First-principles data

NiAl (Pm-3m), dissolved V, rich limits set by the pure elements or spontaneous vacancies, ignoring other compounds by RPBE on r²SCAN geometries (remark: the same calculation in r2SCAN missed its lab check; this route is in doubt) → equilibrium activation energy of diffusion by Ni vacancies, from its most stable site (Ni-rich) 5.06 eV, equilibrium activation energy of diffusion by Ni vacancies, from its most stable site (Al-rich) 2.38 eV